compound; space group; system; functional; remark; surface energy [J/m²]
rhombohedral PdNi(11-20) surface; R-3m, no. 166; 6.6 Å thick; DFT-PBE; doubtful: it includes the strain energy of another functional's geometry; 1.67
orthorhombic Al5P3As2(100) surface; Imm2, no. 44; 7.9 Å thick; MACE-MPA-0 (machine-learned potential); -; 0.74